Crystal; System; Theory; Remark; Energy of the segregated solute minus that of the solute on a substitutional site in bulk Ru [eV]
Ni-doped Σ13 (31-40)[0001] symmetric tilt grain boundary in hcp Ru; Ru substitutional site, 2.5 Å off the boundary plane, 1 solute/0.83 nm²; r2SCAN; this method missed its lab check; -0.09